First-principles data

* LiY2Br3 [I4/mmm, no. 139]: r²SCAN density 4.42 g/cm³, energy above competing phases 89 meV/atom, cohesive energy 3.77 eV/atom